Within DFT (PBEsol), hexagonal cadmium sulfide CdS (P6₃/mmc, no. 194) is found to have a ΔE relative to the WZ phase of 132.8 meV/atom.
hexagonal BN (P-6m2, no. 187) was studied in DFT-LDA, where its ΔE relative to the WZ phase equals 44.75 meV/atom.
Within MS2, the cadmium telluride CdTe (remark: doubtful: it includes the strain energy of another functional's geometry) is found to have a ΔE relative to the WZ phase of -3.29 meV/atom.